[r²SCAN+rVV10] monoclinic germanium phosphide [No. 12]: elastic stiffness constant C11 = 45.2 GPa, elastic stiffness constant C12 = 32.3 GPa, elastic stiffness constant C13 = 17.0 GPa, elastic stiffness constant C22 = 162 GPa, elastic stiffness constant C23 = 14.5 GPa, elastic stiffness constant C33 = 111 GPa
[r²SCAN+rVV10] rubidium sodium uranium selenide Rb3NaU2Se6 [No. 12]: spin polarization of the current = 100 %